When the cobalt chromium oxide Co2Cr3O12 (Pbcn) is calculated with r²SCAN+U, the hole eff. mass (b direction) is 9.8 m_0, the hole eff. mass (c direction) is 12 m_0 and the mh* along a is 22 m_0.

We ran r²SCAN on intermetallic Y4Ga12Sn (Im-3m) and found that its interband imaginary permittivity ε″ at 0.5 eV is 101, its interband imaginary permittivity ε″ at 0.75 eV is 69, its interband imaginary permittivity ε″ at 1 eV is 55, its interband imaginary permittivity ε″ at 1.25 eV is 58, its interband imaginary permittivity ε″ at 1.5 eV is 50 and its interband imaginary permittivity ε″ at 2 eV is 30.

We ran r²SCAN on La2Pd4AuGa3 (P-4m2) and found that its La 5d partial density of states at the Fermi level per eV per La atom is 0.77, its La 4f partial density of states at the Fermi level per eV per La atom is 0.10, its Pd 4d partial density of states at the Fermi level per eV per Pd atom is 0.32, its Au 5d partial density of states at the Fermi level per eV per Au atom is 0.083, its Ga 4s partial density of states at the Fermi level per eV per Ga atom is 0.068 and its Ga 4p partial density of states at the Fermi level per eV per Ga atom is 0.64.

We ran r²SCAN+rVV10 shifted to the HSE06 gap on Na2TeCl6 (R-3) and found that its direct optical absorption onset E_onset at 1 μm⁻¹ is 3.86 eV, its theoretical absorption onset relative to the band gap is 0.01 eV, its direct optical absorption onset E_onset at 10 μm⁻¹ is 3.93 eV, its direct-transition absorption coefficient α(589 nm) is 0.00 per μm and its ideal solar conversion efficiency of a 0.5 micron thick PV cell without phonon-assisted absorption is 0.1 %.

We ran r²SCAN on Rh4InSn6 (I-42m) and found that its rigidity modulus is 45.7 GPa, its elastic modulus (E) is 121 GPa, its ν is 0.32, its density ρ is 8.89 g/cc, its bulk modulus (K) is 114 GPa and its universal anisotropy index A^U is 0.86.

When the strontium palladium germanide SrPd2Ge (Pnma) is calculated with r²SCAN, the C_abs/V of a small sphere in water (400–700 nm) is 19 μm²/μm³ and the C_abs/V of a small sphere in water (700–1350 nm) is 8.2 μm²/μm³.

When RbGd2Ag3Te5 (Cmcm) is calculated with r²SCAN+rVV10 shifted to the HSE06 gap, the theoretical absorption onset relative to the band gap is 0.30 eV, the direct optical absorption onset E_onset at 10 μm⁻¹ is 2.37 eV, the direct-transition absorption coefficient α(589 nm) is 4.6 per μm and the ideal solar conversion efficiency of a 0.5 micron thick PV cell without phonon-assisted absorption is 21.6 %.

When La2NiIr (Amm2) is calculated with r²SCAN, the L* (CIELAB colour) is 81, the color coordinate a* is -1, the b* value is 3 and the CIELAB chroma is 3.